* ZnSn2Sb2 (zinc tin antimonide) in F222: r²SCAN+rVV10 volume per atom 32 Å^3/atom
* intermetallic V2Pd5Cu in P4/mmm, double counting: fixed, bands: pbesol, kelvin: 600: PBEsol+DMFT at 600 K with a fixed double counting smaller of the magnetic-ion shares of the valence and conduction band edge states in DMFT, taken as 0 when no gap exists or a wide band sets it 0.00 %
* BiScIrO6 (bismuth scandium iridium oxide) in P-31c: r²SCAN+rVV10 calculated minimum direct band gap 0.22 eV
* ThCu5Sb3 (thorium copper antimonide) in P4/nmm: r²SCAN+rVV10 calculated E_gap 0.0 eV